First-principles data

The (001) surface of Zr2MoGe6 (space group C222) (13.7 Å film) was studied in r2SCAN meta-GGA, where its surface energy σ equals 1.48 J/m2. Within vdW-DF2, the (10-11) facet of trigonal BaCa2P2 (space group P-3m1) (7.2 Å slab) (remark: doubtful: it includes the strain energy of another functional's geometry) is found to have a surface energy σ of 0.50 J/m2. Within r2SCAN+SOC, the (10-10) surface of LaAu2ZnGa2 (space group P-3m1) (11.4 Å film) is found to have a surface energy σ of 1.19 J/m2. Within DFT (PBEsol), the (100) facet of tetragonal Y2Pt2In (space group P4/mbm) (15.4 Å slab) is found to have a surface energy σ of 1.54 J/m2. The (11-20) facet of rhombohedral Pb3Sn2Se5 (space group R-3m) (4.3 Å slab) was studied in DFT-LDA (remark: doubtful: it includes the strain energy of another functional's geometry), where its surface energy σ equals 0.34 J/m2. The (11-20) surface of MgSc4PdCu2 (space group R-3m) (9.3 Å film) was studied in DFT-LDA (remark: doubtful: it includes the strain energy of another functional's geometry), where its surface energy σ equals 1.49 J/m2. The (110) facet of tetragonal Ta5Pd (space group P4/mmm) (9.3 Å slab) was studied in DFT-LDA (remark: doubtful: it includes the strain energy of another functional's geometry), where its surface energy σ equals 2.81 J/m2. Within vdW-DF-cx, the (110) facet of orthorhombic NaAlF4 (space group Cmcm) (7.1 Å slab) (remark: doubtful: it includes the strain energy of another functional's geometry) is found to have a surface energy σ of 0.74 J/m2. Within MS0, the (100) facet of tetragonal AgCuAl2Se4 (space group I-42m) (5.6 Å slab) (remark: doubtful: it includes the strain energy of another functional's geometry) is found to have a surface energy σ of 0.88 J/m2. The (10-11) facet of hexagonal CaPt6B2 (space group P6/mmm) (14.4 Å slab) was studied in PET-OMat-S (machine-learned potential), where its surface energy σ equals 1.47 J/m2. Within optPBE-vdW, the (11-20) facet of WC-type RuB (8.5 Å slab) is found to have a surface energy σ of 3.07 J/m2. The (101) facet of tetragonal CoPd4Al5 (space group P4/mmm) (11.6 Å slab) was studied in SevenNet-0 (machine-learned potential), where its surface energy σ equals 1.62 J/m2. Within r2SCAN+SOC, the (110) surface of half-Heusler ScNiBi (space group F-43m) (10.9 Å film) (remark: doubtful: it includes the strain energy of another functional's geometry) is found to have a surface energy σ of 1.27 J/m2. The (100) facet of tetragonal ordered In0.5Al0.5Se (space group I4/mcm) (12.2 Å slab) was studied in r2SCAN meta-GGA, where its surface energy σ equals 0.16 J/m2. The (001) surface of ZrTiO4 (space group P21) (10.2 Å film) was studied in SCAN (remark: doubtful: it includes the strain energy of another functional's geometry), where its surface energy σ equals 2.68 J/m2. The (001) facet of orthorhombic CoNi2 (space group Immm) (11.0 Å slab) was studied in MACE-MPA-0 (machine-learned potential), where its surface energy σ equals 2.66 J/m2.